DFT results

non-crystalline HfO₂ with 6.7 surface OH groups per square nanometer, tetrakis(dimethylamido)hafnium adsorbed on a full inhibitor layer of (diethylamino)trimethylsilane (bound by SiMe3(NEt2) + H* → SiC3H9* + C4H11N; 2.5 per nm²), less one molecule per cell,, 1.19 nm² cell, gas at 10 Pa by transition-state theory on rev-vdW-DF2//r2SCAN+rVV10 (remark: not checked against measurements; one patch of a glass that a learned potential made; with estimated vibrations) => log10 of the equilibrium fractional coverage by the intact molecule, ignoring reactions (250 °C) -7.4
bare W(110), tetrakis(dimethylamido)hafnium adsorbed on a full inhibitor layer of butyl(dimethylamino)dimethylsilane (bound by SiMe2(nBu)(NMe2) → SiC8H20N* + ½ H2; 2.0 per nm²), 1.48 nm² cell, gas at 10 Pa by transition-state theory on optB88-vdW//r2SCAN+rVV10 (remark: not checked against measurements; with estimated vibrations) => log10 of the equilibrium fractional coverage by the intact molecule, ignoring reactions (250 °C) -4.5
non-crystalline Al₂O₃ with 7.2 surface OH groups per square nanometer, bis(cyclopentadienyl)dihydridomolybdenum adsorbed on a full inhibitor layer of (dimethylamino)trimethylsilane (bound by SiMe3(NMe2) + H* → SiC3H9* + C2H7N; 2.7 per nm²), 1.11 nm² cell, gas at 10 Pa by transition-state theory on ωB97M-V//r2SCAN+rVV10 (remark: not checked against measurements; one patch of a glass that a learned potential made; the slab has a lower form; with estimated vibrations) => log10 of the equilibrium fractional coverage by the intact molecule, ignoring reactions (250 °C) -6.6
NH₂/NH-terminated amorphous Si₃N₄ (4.3 NH₂/nm², 4.3 NH/nm²), (diisopropylamino)silane adsorbed, 1.16 nm² cell, gas at 10 Pa by transition-state theory on HSE06-D3(BJ)//r2SCAN+rVV10 (remark: not checked against measurements; one patch of a glass that a learned potential made; the slab has a lower form) => log10 of the equilibrium fractional coverage by the intact molecule, ignoring reactions (250 °C) -6.7
bare TiN(100), bis(ethylcyclopentadienyl)ruthenium adsorbed on a full inhibitor layer of butanal (bound by butanal → C4H7O* + ½ H2; 5.6 per nm²), 1.78 nm² cell, gas at 10 Pa by transition-state theory on rev-vdW-DF2//r2SCAN+rVV10 (remark: not checked against measurements; with estimated vibrations) => log10 of the equilibrium fractional coverage by the intact molecule, ignoring reactions (250 °C) -8.7
AlN(0001) fully covered by NH₂ and NH₃ in a 3:1 ratio, one per top Al site, bis(cyclopentadienyl)dihydridomolybdenum adsorbed, 1.00 nm² cell, gas at 10 Pa by transition-state theory on HSE06-D3(BJ)//r2SCAN+rVV10 (remark: not checked against measurements; the polar slab has an unscreened field) => log10 of the equilibrium fractional coverage by the intact molecule, ignoring reactions (250 °C) -6.6
non-crystalline TiO₂ with 4.1 surface OH groups per square nanometer, butylphosphonic acid adsorbed, 1.46 nm² cell, gas at 10 Pa by transition-state theory on rev-vdW-DF2//r2SCAN+rVV10 (remark: not checked against measurements; one patch of a glass that a learned potential made) => log10 of the equilibrium fractional coverage by the intact molecule, ignoring reactions (250 °C) 0.0
bare Cu(111), (cyclopentadienyl)tris(dimethylamido)hafnium adsorbed on a full inhibitor layer of CF3COOH (bound by CF3COOH → C2O2F3* + ½ H2; 6.1 per nm²), 1.48 nm² cell, gas at 10 Pa by transition-state theory on r2SCAN+rVV10 (remark: not checked against measurements; the adsorbed precursor is ionized, so this holds only at about one per cell; with estimated vibrations) => log10 of the equilibrium fractional coverage by the intact molecule, ignoring reactions (250 °C) -6.1
hydroxylated monoclinic ZrO₂(1̄11) facet bearing 4.5 bridging OH groups per square nanometer, Mo(CO)6 adsorbed, 1.33 nm² cell, gas at 10 Pa by transition-state theory on r2SCAN+rVV10 (remark: not checked against measurements) => log10 of the equilibrium fractional coverage by the intact molecule, ignoring reactions (250 °C) -7.0
wurtzite-type CoO(0001) surface with a bridging OH coverage of 5.7 nm⁻² (model of the native oxide of Co), H2O adsorbed on a full inhibitor layer of acetylacetone (enol) (bound by Hacac + OH* → C5H7O2* + H2O; 2.8 per nm²), 1.40 nm² cell, gas at 10 Pa by transition-state theory on optB88-vdW//r2SCAN+rVV10 (remark: r2SCAN+rVV10 missed its lab check on layers' densities and losses; includes a rearrangement of the surface; this method nearly closes the oxide's gap) => log10 of the equilibrium fractional coverage by the intact molecule, ignoring reactions (250 °C) -2.5
clean Ru(0001) surface, HfCl4 adsorbed on a full inhibitor layer of butanethiol (bound by BuSH → C4H9S* + ½ H2; 5.7 per nm²), 1.57 nm² cell, gas at 10 Pa by transition-state theory on rev-vdW-DF2//r2SCAN+rVV10 (remark: not checked against measurements; with estimated vibrations) => log10 of the equilibrium fractional coverage by the intact molecule, ignoring reactions (250 °C) -10.5
clean Mo(110) surface, trimethylindium adsorbed on a full inhibitor layer of (dimethylamino)trimethylsilane (bound by SiMe3(NMe2) → SiC5H14N* + ½ H2; 2.0 per nm²), less one molecule per cell,, 1.54 nm² cell, gas at 10 Pa by transition-state theory on optB88-vdW//r2SCAN+rVV10 (remark: not checked against measurements; with estimated vibrations) => log10 of the equilibrium fractional coverage by the intact molecule, ignoring reactions (250 °C) -6.3
methylated amorphous SiO2 (a model of SiOCH), with 2.8 Si-CH3 and 1.4 OH per nm², aniline adsorbed, 1.45 nm² cell, gas at 10 Pa by transition-state theory on rev-vdW-DF2//r2SCAN+rVV10 (remark: not checked against measurements; one patch of a glass that a learned potential made; the slab may have a lower form) => log10 of the equilibrium fractional coverage by the intact molecule, ignoring reactions (250 °C) -5.5
Cu₂O(100) slab with 5.6 bridge-bonded OH per nm² (native Cu oxide model), MoCl5 adsorbed on a full inhibitor layer of butylphosphonic acid (bound by BuPO3H2 + OH* → PC4H10O3* + H2O; 5.6 per nm²), less one molecule per cell,, 1.43 nm² cell, gas at 10 Pa by transition-state theory on r2SCAN+rVV10 (remark: not checked against measurements; its electronic state is in doubt; the adsorbed precursor is ionized, so this holds only at about one per cell; the reference layer relaxed to a lower form; with estimated vibrations) => log10 of the equilibrium fractional coverage by the intact molecule, ignoring reactions (400 °C) -3.7
non-crystalline Ta₂O₅ with 4.7 surface OH groups per square nanometer, bis(ethylcyclopentadienyl)ruthenium adsorbed on a full inhibitor layer of bis(dimethylamino)dimethylsilane (bound by SiMe2(NMe2)2 + H* → SiC4H12N* + C2H7N; 3.1 per nm²), 1.27 nm² cell, gas at 10 Pa by transition-state theory on optB88-vdW//r2SCAN+rVV10 (remark: not checked against measurements; one patch of a glass that a learned potential made; the slab has a lower form; with estimated vibrations) => log10 of the equilibrium fractional coverage by the intact molecule, ignoring reactions (250 °C) -7.4
amorphous WO₃ with 4.1 OH/nm² (model of the native oxide on W), trimethoxy(propyl)silane adsorbed, 1.46 nm² cell, gas at 10 Pa by transition-state theory on ωB97M-V//r2SCAN+rVV10 (remark: not checked against measurements; one patch of a glass that a learned potential made) => log10 of the equilibrium fractional coverage by the intact molecule, ignoring reactions (250 °C) -4.5
unpassivated (010)-oriented NiSi (Pnma axes, with b the smallest lattice constant), HfCl4 adsorbed on a full inhibitor layer of aniline (bound by aniline → C6H6N* + H*; 2.7 per nm²), 1.13 nm² cell, gas at 10 Pa by transition-state theory on optB88-vdW//r2SCAN+rVV10 (remark: not checked against measurements; the slab has a lower form; with estimated vibrations) => log10 of the equilibrium fractional coverage by the intact molecule, ignoring reactions (250 °C) -3.0
bare Co(0001), Hf(NO3)4 adsorbed, 0.84 nm² cell, gas at 10 Pa by transition-state theory on rev-vdW-DF2//r2SCAN+rVV10 (remark: this method missed its lab check on desorption; a lower, reacted state exists) => log10 of the equilibrium fractional coverage by the intact molecule, ignoring reactions (250 °C) 0.0
Si(100)-(2×1), with one H on each dimer atom, carrying the product of MoO2Br2 → MoOBr2(H)* + O* (with what it took from the surface in brackets), H2 adsorbed, 1.18 nm² cell, gas at 10 Pa by transition-state theory on rev-vdW-DF2//r2SCAN+rVV10 (remark: not checked against measurements) => log10 of the equilibrium fractional coverage by the intact molecule, ignoring reactions (250 °C) -7.2